compound	case	theory	result
gaseous YCp⁻	doublet, anion of: (cyclopentadienyl)yttrium	ωB97X-D3(BJ)	Hirshfeld charge on the Y atom -0.44 e; Hirshfeld charge on the cyclopentadienyl ligand -0.56 e; Hirshfeld spin population on the Y atom 0.76; Hirshfeld spin population on the cyclopentadienyl ligand 0.24
gaseous YCp3	name: tris(cyclopentadienyl)yttrium	ωB97X-D3(BJ)	Hirshfeld charge on the Y atom 0.56 e; Hirshfeld charge on each cyclopentadienyl ligand -0.19 e
gaseous Y(MeCp)⁺	doublet, cation of: (methylcyclopentadienyl)yttrium	ωB97X-D3(BJ)	Hirshfeld charge on the Y atom 0.87 e; Hirshfeld charge on the methylcyclopentadienyl ligand 0.13 e; Hirshfeld spin population on the Y atom 0.90; Hirshfeld spin population on the methylcyclopentadienyl ligand 0.10
gaseous YMeCl2	name: dichloro(methyl)yttrium	ωB97X-D3(BJ)	Hirshfeld charge on the Y atom 0.91 e; Hirshfeld charge on the methyl ligand -0.28 e; Hirshfeld charge on each Cl atom -0.31 e
gaseous YCl2I	name: dichloroiodoyttrium	ωB97X-D3(BJ)	Hirshfeld charge on the Y atom 0.80 e; Hirshfeld charge on each Cl atom -0.29 e; Hirshfeld charge on the I atom -0.23 e
gaseous YHCl2	name: dichlorohydridoyttrium	ωB97X-D3(BJ)	Hirshfeld charge on the Y atom 0.86 e; Hirshfeld charge on the H atom -0.25 e; Hirshfeld charge on each Cl atom -0.30 e
gaseous YCl3(CO)	name: carbonyltrichloroyttrium	ωB97X-D3(BJ)	Hirshfeld charge on the Y atom 0.70 e; Hirshfeld charge on each Cl atom -0.30 e; Hirshfeld charge on the carbonyl ligand 0.20 e